[r2SCAN ΔSCF on r2SCAN+rVV10 geometries] hydroxyl-covered MgO(111) bearing 13.1 bridge-bonded OH per nm², surface Mg atom (bonded to 5 O, and to F of the adsorbate; 1.1 Å below the adsorbate-free surface's top heavy atom; Mg-O 1.99 to 2.16 Å, Mg-adsorbate F 1.96 Å) beside reacted WF6 (split into F5OW (with O from the slab, with no bond to the surface) and F (on Mg)), coverage 1.09 per nm² (remark: its lab check passed, but had no case like this; its calibration, in a metal, may not carry over; other products may be lower): Mg 2p3/2 core ionization energy (relative to the vacuum level of the surface with no adsorbate, calibrated using one experimental peak) = 51.92 eV
[RPBE on rescaled r2SCAN geometries] TiTaN2 (space group I4_1/amd, No. 141), F(i), most stable site, F taken from HF with release of H2 (remark: not checked against measurements; the real crystal is probably full of vacancies, unlike this ideal one): solution energy E_sol excluding zero-point energy = 4.55 eV, energy of dissolution (r2SCAN ZPVE included) = 4.52 eV
[optB86b-vdW on r2SCAN geometries] Ni2Al3 (space group P-3m1, No. 164), germanium diffusing by the vacancy mechanism, starting from Ge on Ni's site and a vacancy of Ni, whose lowest pair has Ge moved to Al's site, rich limits set by the pure elements or spontaneous vacancies, ignoring other compounds (remark: the same calculation in r2SCAN missed its lab check; an upper bound; diffusion in real samples may be far faster): Q with thermal equilibrium vacancies (Ni-rich limit) = 4.37 eV, Q with thermal equilibrium vacancies (Al-rich limit) = 2.83 eV
[r2SCAN+rVV10] polar Pca2₁ phase of Hf0.75Zr0.25O2 with 3.12 cat.% Ti, stress-free, one quasi-random Hf23Zr8TiO64 cell, lowest unconstrained path found for polarization reversal in 32 formula units (remark: not checked against measurements): energy barrier for polarization reversal = 57.3 meV per formula unit